According to RPBE//r²SCAN+rVV10, the etch step (*NH)(*O)2SiF + CH3F(g) → (*O)2SiF2···*NH(CH3) (CH3F adding across the Si-N back bond; NH in place of one of the site's O neighbours) on α-cristobalite SiO2(101) with 4.9 single silanols per nm² (1.63 nm² cell) (remark: not checked against measurements) has an adsorption energy of the unreacted molecule (negative = exothermic) of 0.02 eV and an energy change from the separated reactants to the product of 0.41 eV.
According to RPBE//r²SCAN+rVV10, the reaction GaCH3(g) + H* → GaH(CH3)* (insertion in a surface bond) at a surface Si atom on hydrogen-terminated Si(001)-2×1 surface (periodic cell with a 2.36 nm² cross section) (remark: not checked against measurements) has an energy of adsorption of the unreacted species (exothermic taken as negative) of -0.04 eV and a relative energy of the product (non-interacting reactants taken as zero) of -0.70 eV.